According to GGA-PBEsol, a 5-atom Mo cluster on bare β-Si3N4(0001) (lowest form found, unreacted with the surface) (remark: the same calculation in r2SCAN+rVV10 missed its lab check; an atom lies within the surface; includes a change of depth between the clusters; the surface is metastable, as it has a lower form) has a dissociation energy into adsorbed 3-atom and 2-atom clusters of -1.79 eV.